## free-standing (100) slab of polar orthorhombic (Pca21) HfO2 with 6 cation layers, polar c axis, coverage of 2 H2O per 25 Å² on each face
one-shot HSE06 on r2SCAN+rVV10 orbitals and geometries results
remark: the same calculation in r2SCAN+rVV10 missed its lab check; the bare film is only metastable
energy change from the bare film (per H2O taken up, negative if favorable): -1.187 eV

## complexation equilibrium [Fe(C2O4)(H2O)4](aq) + C2O4²⁻(aq) ⇌ [Fe(C2O4)2(H2O)2]²⁻(aq) + 2 H2O, ligand, in any protonation state: oxalate
r2SCAN-D4/SMD//B3LYP-D4 with 12 explicit outer waters results
remark: the same calculation in ωB97M-V/SMD missed its lab check; the method's mean absolute error on like measurements is 2.9 log units
log10 of the binding constant at 25 °C: 4.3

## third transition state in the aqueous cleavage of the Si-H bond of Si(SiH3)F2-H (a cluster model of silicon) by OH⁻ with N(CH3)4⁺, 3 further explicit waters, etchant at 1 mol/L, its parts already together, associative path; at this point: 2 H transfers
ωB97M-V/SMD//B3LYP-D4 results
intrinsic atomic orbital charge on the central Si: 1.62 e
intrinsic atomic orbital charge on the leaving H: -0.51 e

## amorphous In-Ga-Zn-O (In:Ga:Zn = 2:1:3), O atom (bonded to 1 In, 2 Ga and 1 Zn at 1.90 to 2.32 Å), pristine, quenched model 7
r2SCAN with semicore states results
remark: such values missed their lab check; a learned potential made the glass
quadrupole coupling C_Q of ¹⁷O: -1.56 MHz